a-In–Ga–Zn–O with cation ratio In:Ga:Zn = 1:3:6, O atom (neighbours Ga at 1.85 Å (which has 4 O), Zn at 1.89 Å (2 O), Zn at 1.90 Å (4 O); 3.25 Å from the defect) at an O vacancy holding one H (charge 0; as H on metal; the missing O was bonded to 1 Ga and 3 Zn; nearest metals Zn at 1.6 Å, Zn at 1.7 Å, Zn at 1.8 Å, Zn at 3.5 Å and Zn at 3.5 Å) | LAK on r²SCAN geometries (remark: a learned potential made the glass; this form is never the stable one in HSE06) | net s spin on the atom (in its PAW sphere): 0.006 electrons | net p spin on the atom (in its PAW sphere): 0.049 electrons
non-crystalline In-Zn oxide of metal composition In:Zn = 1:5, O atom (neighbours Zn at 1.97 Å (which has 4 O), In at 2.13 Å (4 O), Zn at 2.23 Å (5 O), In at 2.23 Å (4 O); 2.23 Å from the defect) at an O vacancy (charge +1; the missing O was bonded to 3 In; nearest metals In at 2.0 Å, In at 2.0 Å, In at 2.2 Å, Zn at 3.2 Å and Zn at 3.2 Å) | HSE06 on r²SCAN geometries (remark: a learned potential made the glass; it may ionize in a larger cell; this form is never the stable one in HSE06) | net s spin on the atom (in its PAW sphere): 0.008 electrons | net p spin on the atom (in its PAW sphere): 0.058 electrons
a-In–Ga–Zn–O with cation ratio In:Ga:Zn = 1:3:2, Ga atom (neighbours O at 1.82, 1.85, 1.86 and 1.91 Å; nearest metal Zn at 3.13 Å; 4.74 Å from the defect) at an O vacancy holding one H (charge 0; as H on metal; the missing O was bonded to 2 In and 1 Ga; nearest metals In at 1.7 Å, In at 2.0 Å, Ga at 2.2 Å, Zn at 3.4 Å and Zn at 3.5 Å) | HSE06 on r²SCAN geometries (remark: a learned potential made the glass; this form is never the stable one in HSE06) | net s spin on the atom (in its PAW sphere): 0.002 electrons | net p spin on the atom (in its PAW sphere): 0.002 electrons | net d spin on the atom (in its PAW sphere): 0.001 electrons
low-density amorphous InGaZnO<sub>4</sub> (4.75 g/cm³), Zn atom (neighbours O at 1.91, 1.93, 2.00 and 2.02 Å; nearest metal Ga at 2.75 Å; 4.55 Å from the defect) at an O vacancy (charge +1; the missing O was bonded to 2 In and 1 Ga; nearest metals Ga at 1.8 Å, In at 2.1 Å, Zn at 3.3 Å, In at 3.5 Å and In at 3.7 Å) | r2SCAN (remark: a learned potential made the glass; this form is never the stable one in HSE06) | net s spin on the atom (in its PAW sphere): 0.004 electrons | net p spin on the atom (in its PAW sphere): 0.004 electrons | net d spin on the atom (in its PAW sphere): 0.004 electrons
a-In–Ga–Zn–O with cation ratio In:Ga:Zn = 1:1:2, O atom (neighbours In at 2.13 Å (which has 4 O), In at 2.28 Å (6 O), In at 2.31 Å (6 O), In at 2.35 Å (5 O); 2.76 Å from the defect) at an O vacancy (charge +1; the missing O was bonded to 2 In and 2 Zn; nearest metals Zn at 2.0 Å, In at 2.1 Å, In at 2.3 Å, Zn at 2.4 Å and In at 3.2 Å) | HSE06 on r²SCAN geometries (remark: a learned potential made the glass; this form is never the stable one in HSE06) | net s spin on the atom (in its PAW sphere): 0.007 electrons | net p spin on the atom (in its PAW sphere): 0.048 electrons
non-crystalline Ga-Zn oxide of metal composition Ga:Zn = 1:2, Zn atom (neighbours O at 1.97, 1.98, 2.01, 2.15 and 2.36 Å; nearest metal Zn at 2.76 Å; 4.82 Å from the defect) at interstitial H (charge 0; as a hydroxyl; nearest metals Ga at 2.4 Å, Zn at 2.5 Å, Ga at 2.6 Å, Zn at 2.7 Å and Zn at 2.8 Å) | LAK on r²SCAN geometries (remark: a learned potential made the glass; this form is never the stable one in HSE06) | net s spin on the atom (in its PAW sphere): 0.003 electrons | net p spin on the atom (in its PAW sphere): 0.002 electrons | net d spin on the atom (in its PAW sphere): 0.001 electrons
amorphous In-Zn oxide (In:Zn = 2:1), In atom (neighbours O at 2.10, 2.14, 2.20, 2.23 and 2.25 Å; nearest metal In at 3.07 Å; 3.64 Å from the defect) at interstitial H (charge 0; as H on metal; nearest metals Zn at 1.7 Å, Zn at 2.4 Å, In at 2.8 Å, In at 3.1 Å and Zn at 3.2 Å) | r2SCAN (remark: a learned potential made the glass; the structure isn't a minimum in HSE06; this form is never the stable one in HSE06) | net s spin on the atom (in its PAW sphere): -0.001 electrons | net p spin on the atom (in its PAW sphere): 0.000 electrons | net d spin on the atom (in its PAW sphere): 0.000 electrons
amorphous Ga2O3, Ga atom (neighbours O at 1.85, 1.85, 1.86 and 1.89 Å; nearest metal Ga at 3.02 Å; 4.64 Å from the defect) at an O vacancy holding one H (charge 0; as H on metal; the missing O was bonded to 3 Ga; nearest metals Ga at 1.8 Å, Ga at 2.0 Å, Ga at 2.1 Å, Ga at 3.2 Å and Ga at 3.4 Å) | r2SCAN (remark: a learned potential made the glass; this form is never the stable one in HSE06) | net s spin on the atom (in its PAW sphere): 0.003 electrons | net p spin on the atom (in its PAW sphere): 0.003 electrons | net d spin on the atom (in its PAW sphere): 0.001 electrons